Relaxed structures from a DFT study of interstitial H near the interface of HfO2 on GaN(0001)

They can include metastable forms and reference structures, such as a clean host or a free molecule. Learned potentials proposed many of the starting structures, and made any amorphous part.

A periodic cell (Ga150H9Hf72N150O146, net moment 1 μB), relaxed in HSE06:
527
Lattice="11.037 11.47 0 -11.92 11.47 0 0.3635 -0.1144 23.3649" pbc="T T T"
N -2.527 2.6 0.087
N 2.569 3.975 0.116
N -6.588 6.386 0.123
N 4.892 6.386 0.122
N 1.838 7.024 0.146
N -1.228 7.872 0.099
N -10.484 10.252 0.119
N 0.995 10.253 0.117
N -5.199 11.892 0.087
N 6.279 11.892 0.087
N -2.968 14.071 0.089
N -6.141 14.847 0.084
N 5.337 14.848 0.083
N 2.127 15.446 0.117
N 1.395 18.494 0.147
N -1.669 19.341 0.1
N 0.572 1.587 0.192
N -0.501 4.722 0.154
N -4.48 8.636 0.209
N 6.999 8.635 0.211
N -7.312 9.345 0.22
N 4.167 9.345 0.219
N 0.131 13.059 0.193
N -0.942 16.192 0.156
N -3.47 5.637 0.274
N -2.148 10.926 0.333
N 9.331 10.925 0.335
N -3.911 17.107 0.275
N -8.252 12.447 0.368
N 3.226 12.449 0.369
Ga 4.374 4.57 0.721
Ga 0.555 8.429 0.703
Ga -2.66 9.077 0.725
Ga 3.931 16.04 0.722
Ga 0.113 19.898 0.706
Ga -3.102 20.546 0.727
Ga -0.745 2.909 0.823
Ga 1.262 5.26 0.801
Ga -1.644 6.108 0.826
Ga -5.638 10.077 0.847
Ga 5.84 10.077 0.847
Ga -8.681 10.595 0.77
Ga 2.798 10.596 0.768
Ga -3.435 12.315 0.791
Ga 8.044 12.314 0.79
Ga -1.186 14.38 0.826
Ga -4.372 15.257 0.782
Ga 7.106 15.257 0.78
Ga 0.82 16.731 0.804
Ga -2.085 17.578 0.829
Ga -4.847 6.861 0.946
Ga 3.556 7.608 0.894
Ga -6.528 13.096 0.873
Ga 4.951 13.096 0.873
Ga -9.673 13.67 0.9
Ga 1.806 13.671 0.902
Ga -5.288 18.33 0.948
Ga 3.113 19.078 0.895
Ga -11.814 11.385 0.992
Ga -0.336 11.386 0.991
N 4.445 4.575 2.72
N 0.514 8.393 2.707
N -2.597 9.136 2.725
N 4.002 16.045 2.721
N 0.071 19.862 2.71
N -3.038 20.605 2.727
N -0.801 3.001 2.792
N -3.904 3.813 2.753
N 1.357 5.316 2.763
N -1.702 6.101 2.78
N -4.815 6.857 2.849
N 3.578 7.621 2.82
N -5.652 9.976 2.8
N 5.826 9.976 2.8
N -8.749 10.666 2.762
N 2.731 10.667 2.76
N -3.451 12.233 2.756
N 8.027 12.232 2.756
N -6.54 13.011 2.805
N 4.938 13.011 2.805
N -9.651 13.726 2.834
N 1.828 13.728 2.836
N -1.242 14.473 2.794
N -4.344 15.285 2.756
N 0.915 16.787 2.766
N -2.143 17.572 2.783
N 3.135 19.091 2.821
N -0.375 11.415 2.886
N -5.255 18.326 2.851
N -0.816 22.884 2.888
Ga -2.576 2.535 3.411
Ga 2.698 4.058 3.4
Ga -0.394 4.8 3.409
Ga -3.461 5.587 3.424
Ga 4.888 6.334 3.43
Ga 1.797 7.105 3.396
Ga -1.254 7.895 3.379
Ga -4.347 8.665 3.412
Ga 7.131 8.665 3.413
Ga -7.421 9.418 3.405
Ga 4.057 9.418 3.405
Ga -10.496 10.138 3.427
Ga 0.983 10.14 3.422
Ga -2.169 10.912 3.413
Ga 9.309 10.912 3.413
Ga -5.208 11.743 3.429
Ga 6.271 11.743 3.429
Ga -8.31 12.448 3.408
Ga 3.169 12.448 3.408
Ga -3.018 14.005 3.411
Ga -6.123 14.806 3.394
Ga 5.355 14.805 3.394
Ga 2.255 15.53 3.404
Ga -0.836 16.272 3.413
Ga -3.9 17.058 3.43
Ga 4.446 17.804 3.429
Ga 1.354 18.575 3.4
Ga -1.696 19.365 3.384
Ga 0.505 1.748 3.465
Ga 0.063 13.218 3.465
N -1.262 7.886 5.349
N 5.363 14.779 5.349
N 0.498 1.761 5.405
N 2.71 4.061 5.358
N -0.387 4.816 5.371
N -3.471 5.591 5.373
N 4.91 6.353 5.377
N 1.814 7.111 5.359
N -4.346 8.647 5.369
N 7.132 8.648 5.37
N -7.43 9.404 5.363
N 4.047 9.403 5.364
N 0.956 10.162 5.375
N -2.153 10.925 5.368
N 9.325 10.926 5.368
N -5.216 11.708 5.372
N 6.262 11.709 5.372
N -8.316 12.458 5.359
N 3.163 12.459 5.359
N 0.057 13.231 5.404
N -3.02 13.997 5.375
N 8.459 13.997 5.375
N -6.113 14.78 5.35
N 2.265 15.534 5.364
N -0.829 16.287 5.377
N -3.907 17.063 5.381
N 4.468 17.823 5.375
N 1.371 18.581 5.365
N -1.704 19.356 5.355
N 0.513 21.628 5.381
Ga 2.278 2.267 5.981
Ga -0.818 3.043 6.033
Ga 4.476 4.571 5.991
Ga 1.38 5.328 5.996
Ga -1.703 6.104 5.995
Ga -4.801 6.87 6.005
Ga 6.678 6.87 6.007
Ga 3.58 7.627 5.999
Ga 0.496 8.384 6.005
Ga -2.585 9.148 6.021
Ga 8.892 9.149 6.021
Ga -5.669 9.92 5.999
Ga 5.809 9.92 6
Ga -8.755 10.674 5.995
Ga 2.724 10.675 5.995
Ga -0.383 11.436 5.995
Ga 11.095 11.436 5.996
Ga -3.456 12.207 6.013
Ga 8.022 12.208 6.013
Ga -6.546 12.981 5.969
Ga 4.932 12.982 5.969
Ga 1.836 13.738 5.981
Ga -1.26 14.512 6.032
Ga -4.345 15.274 5.995
Ga 7.132 15.274 5.994
Ga 4.034 16.042 5.99
Ga 0.935 16.801 6.007
Ga -2.14 17.576 6.01
Ga 3.139 19.098 5.997
Ga 0.052 19.851 6.016
N 2.281 2.265 7.926
N 4.491 4.57 7.934
N -5.676 9.911 7.949
N -8.762 10.675 7.943
N 2.719 10.679 7.944
N -0.385 11.457 7.949
N 11.094 11.453 7.949
N -6.536 12.964 7.909
N 4.942 12.964 7.91
N 1.838 13.74 7.927
N -4.335 15.269 7.948
N 7.139 15.266 7.947
N 4.045 16.041 7.934
N -0.809 3.051 8.008
N 1.394 5.32 7.957
N -1.728 6.097 7.951
N -4.809 6.875 7.967
N 6.674 6.874 7.968
N 3.574 7.625 7.964
N 0.49 8.402 7.957
N -2.586 9.154 7.981
N 8.89 9.156 7.98
N 5.801 9.911 7.95
N -3.453 12.193 7.967
N 8.025 12.194 7.967
N -1.251 14.518 8.005
N 0.937 16.803 7.975
N -2.146 17.573 7.974
N 3.134 19.096 7.96
N 0.043 19.853 7.975
Ga 2.732 4.043 8.542
Ga -8.301 12.468 8.535
Ga 3.177 12.472 8.535
Ga -6.112 14.743 8.533
Ga 5.362 14.743 8.533
Ga 2.284 15.518 8.543
Ga 0.532 1.751 8.59
Ga -0.384 4.859 8.63
Ga -3.486 5.593 8.579
Ga 4.903 6.355 8.593
Ga 1.808 7.118 8.602
Ga -1.279 7.876 8.636
Ga -4.354 8.661 8.631
Ga 7.124 8.662 8.632
Ga -7.436 9.408 8.592
Ga 4.042 9.408 8.594
Ga 0.942 10.189 8.559
Ga -2.125 10.927 8.636
Ga 9.352 10.929 8.636
Ga -5.23 11.686 8.582
Ga 6.248 11.686 8.582
Ga 0.09 13.222 8.59
Ga -3.029 13.975 8.58
Ga 8.449 13.976 8.58
Ga -0.828 16.318 8.635
Ga -3.919 17.066 8.582
Ga 4.46 17.825 8.591
Ga 1.375 18.591 8.604
Ga -1.726 19.352 8.642
Ga 0.498 21.653 8.561
H 0.015 6.61 9.554
N 2.762 4.036 10.481
N -3.503 5.587 10.532
N -7.452 9.415 10.548
N 0.935 10.199 10.497
N -5.223 11.671 10.527
N 6.256 11.67 10.528
N -8.279 12.477 10.459
N 3.199 12.479 10.46
N -6.107 14.723 10.459
N 5.371 14.724 10.459
N 2.319 15.507 10.48
N -3.941 17.057 10.532
N 0.493 21.665 10.496
N 0.565 1.758 10.564
N 4.881 6.354 10.561
N 1.813 7.122 10.612
N -1.306 7.894 10.623
N -4.37 8.677 10.585
N 7.114 8.676 10.586
N 4.031 9.419 10.551
N -2.103 10.939 10.601
N 9.377 10.935 10.6
N 0.122 13.235 10.565
N 8.445 13.949 10.552
N -3.03 13.955 10.551
N -0.818 16.326 10.647
N 4.434 17.825 10.558
N 1.355 18.586 10.587
N -1.733 19.35 10.6
N -0.381 4.837 10.678
Ga -4.373 15.255 11.049
Ga 2.367 2.265 11.123
Ga -0.811 3.008 11.073
Ga 4.524 4.527 11.117
Ga 1.47 5.274 11.145
Ga -4.816 6.893 11.141
Ga 6.669 6.892 11.143
Ga 0.468 8.457 11.13
Ga -8.774 10.718 11.08
Ga 2.706 10.72 11.082
Ga 1.926 13.738 11.123
Ga -1.248 14.498 11.067
Ga 7.104 15.253 11.051
Ga 4.081 15.998 11.115
Ga 1.024 16.749 11.13
Ga 0.026 19.918 11.117
Ga 3.58 7.66 11.198
Ga -0.342 11.452 11.25
Ga -3.482 12.143 11.16
Ga 7.997 12.136 11.163
Ga -6.527 12.96 11.159
Ga 4.952 12.96 11.158
Ga 3.121 19.125 11.187
Ga -1.787 6.119 11.309
Ga -2.618 9.174 11.346
Ga 8.878 9.159 11.335
Ga -5.713 9.94 11.263
Ga 5.772 9.94 11.267
Ga 11.138 11.445 11.25
Ga -2.218 17.591 11.294
O -0.888 2.773 12.921
H -2.648 9.268 12.901
H 8.855 9.25 12.891
O -8.977 11.025 12.864
O 2.501 11.029 12.865
O -1.326 14.259 12.917
O -4.408 15.15 12.918
O 7.071 15.15 12.921
O -7.126 15.694 12.944
O 4.353 15.696 12.942
O 1.612 16.741 12.943
O 2.496 2.389 13.017
O 2.06 5.269 12.953
O -5.077 6.892 12.984
O 6.407 6.889 12.986
O 0.634 8.632 12.999
O -6.558 12.741 12.96
O 4.92 12.744 12.96
O 2.055 13.865 13.018
O 0.192 20.097 12.99
O 0.334 0.081 13.121
O -2.227 6.243 13.079
O 3.398 7.869 13.083
O -5.835 9.92 13.124
O 5.649 9.919 13.128
O -0.109 11.556 13.121
O -3.617 12.082 13.083
O 7.862 12.078 13.087
O -2.653 17.713 13.068
O 2.949 19.334 13.073
Hf 1.541 7.051 13.895
Hf -3.108 13.939 13.894
Hf 8.368 13.937 13.9
Hf 1.094 18.518 13.891
Hf 0.695 1.931 13.984
Hf 0.252 13.404 13.981
Hf -5.047 5.098 14.085
Hf -5.487 16.564 14.085
Hf -6.341 8.038 14.18
Hf 5.146 8.036 14.186
Hf -8.005 12.295 14.166
Hf 3.474 12.298 14.167
Hf 3.343 4.345 14.341
Hf -10.253 10.203 14.332
Hf 1.227 10.207 14.338
Hf 2.896 15.814 14.332
O 4.703 6.033 14.615
Hf -4.602 11.086 14.611
Hf 6.878 11.085 14.616
O 4.26 17.503 14.613
O -0.036 5.995 14.689
O -0.479 17.461 14.69
O -2.488 4.095 15.049
Hf -2.047 6.189 15.013
O -4.671 9.012 14.984
O 6.815 9.011 14.986
O -2.936 15.568 15.045
Hf -2.489 17.66 15.005
O -10.046 12.278 15.149
O 1.432 12.282 15.147
O 1.482 3.416 15.196
O -8.4 10.459 15.168
O 3.079 10.463 15.172
O 1.037 14.887 15.198
O -1.019 1.836 15.364
O 2.418 5.917 15.426
O -1.462 13.308 15.359
O 1.974 17.385 15.422
O 1.451 8.289 15.477
O -6.353 11.853 15.545
O 5.126 11.856 15.546
O -4.181 13.177 15.495
O 7.299 13.175 15.5
O -7.948 13.998 15.452
O 3.53 14.003 15.451
O 1.006 19.757 15.473
O -4.045 6.29 15.559
O -4.487 17.758 15.557
O -0.154 10.167 15.799
O -5.901 15.558 15.776
O 5.583 15.559 15.775
O -0.594 21.636 15.797
O -2.943 10.739 15.868
O 8.54 10.74 15.871
O -7.194 8.381 16.107
O 4.287 8.384 16.11
O -1.792 7.946 16.228
O -2.232 19.416 16.223
Hf 0.7 4.954 16.328
Hf 0.256 16.425 16.329
Hf -3.643 8.873 16.662
Hf 7.842 8.874 16.665
Hf -1.204 11.655 16.675
Hf 10.279 11.654 16.677
Hf -5.903 13.691 16.695
Hf 5.576 13.694 16.697
Hf -2.099 3.144 16.896
O -1.497 5.268 16.859
Hf -7.29 10.386 16.858
Hf 4.192 10.39 16.859
Hf -2.543 14.615 16.892
O -1.941 16.74 16.855
Hf 2.983 7.128 17.006
Hf -9.39 13.686 17.043
Hf 2.088 13.688 17.041
Hf 2.542 18.594 17.003
O -5.251 10.162 17.149
O 6.231 10.164 17.148
Hf -0.002 8.589 17.172
Hf -0.442 20.058 17.166
O 4.657 5.865 17.317
O 4.214 17.332 17.316
O 2.436 4.347 17.355
Hf -4.798 5.46 17.413
O 1.991 15.818 17.358
Hf -5.239 16.93 17.412
O 0.736 6.6 17.5
O 0.402 12.69 17.546
O 0.294 18.072 17.5
O 0.847 1.215 17.55
O -0.099 3.616 17.618
O -4.376 14.92 17.568
O 7.105 14.92 17.571
O -0.547 15.093 17.623
O -8.369 11.989 17.711
O 3.108 11.99 17.711
O -4.561 7.499 17.89
O 6.923 7.499 17.889
O 2.061 8.897 17.866
O 1.623 20.367 17.861
O -2.113 12.917 18.031
O 9.368 12.915 18.035
O -7.493 14.296 18.102
O 3.985 14.297 18.102
O -0.85 10.204 18.186
O -1.289 21.669 18.186
O -5.802 12.391 18.349
O 5.674 12.39 18.348
O -3.282 9.577 18.673
O 8.199 9.578 18.674
Hf 3.831 4.732 18.8
O -3.065 5.798 18.827
Hf 3.388 16.201 18.801
O -3.51 17.261 18.827
Hf -1.099 5.623 18.863
O -7.062 9.85 18.854
O 4.417 9.851 18.854
Hf -1.545 17.087 18.862
O 3.07 6.717 19.073
O -1.026 7.648 19.118
O 2.629 18.186 19.072
O -1.482 19.113 19.12
Hf 0.053 2.265 19.196
Hf -5.102 10.567 19.171
Hf 6.378 10.567 19.171
Hf -0.39 13.735 19.196
O -6.05 16.312 19.243
O 5.428 16.313 19.243
O 2.13 2.743 19.33
O 1.688 14.212 19.33
O -1.401 3.724 19.649
Hf -7.578 12.621 19.615
Hf 3.9 12.619 19.615
Hf -3.578 7.59 19.713
Hf -8.626 8.918 19.718
Hf 2.854 8.92 19.721
O -1.845 15.191 19.654
Hf -4.012 19.059 19.712
Hf -1.83 10.477 19.95
Hf 9.65 10.477 19.951
O -0.07 0.562 20.308
O -0.513 12.032 20.307
O -5.045 8.911 20.437
O 6.437 8.91 20.435
O -9.142 10.696 20.373
O 2.336 10.699 20.372
O -3.557 11.636 20.434
O 7.922 11.636 20.434
O -6.199 11.533 20.741
O 5.28 11.533 20.741
O -6.364 13.974 20.695
O 5.114 13.973 20.695
O 1.365 5.117 20.78
O 0.923 16.586 20.781
O 1.357 7.89 20.856
O 0.913 19.357 20.854
O 3.91 4.702 20.954
O -2.437 8.736 20.988
O 3.468 16.172 20.955
O -2.879 20.208 20.992
O -1.409 5.899 21.071
O -7.478 7.922 21.133
O 4.003 7.923 21.133
O -1.853 17.368 21.074
O -4.593 6.459 21.181
Hf -5.758 15.877 21.151
Hf 5.72 15.876 21.152
O -5.031 17.929 21.181
O 0.198 2.846 21.295
Hf -0.635 7.83 21.296
O -0.322 9.867 21.25
O -8.963 12.946 21.325
O 2.516 12.946 21.326
O -0.244 14.315 21.296
O -3.984 14.88 21.281
O 7.495 14.882 21.28
Hf -1.079 19.299 21.298
O -0.762 21.336 21.251
Hf 2.142 3.34 21.437
Hf 2.644 6.437 21.44
Hf 1.7 14.81 21.438
Hf 2.201 17.907 21.441
Hf -4.82 12.809 21.5
Hf 6.659 12.809 21.5
Hf -10.477 11.41 21.618
Hf 1 11.412 21.617
Hf -1.478 3.925 21.68
Hf -1.92 15.394 21.683
Hf -5.7 8.023 22.07
Hf 5.782 8.022 22.068
H -3.21 5.758 22.649
H -1.677 10.81 22.689
H 9.802 10.808 22.691
H -7.943 12.437 22.717
H 3.534 12.44 22.717
H -3.65 17.229 22.651
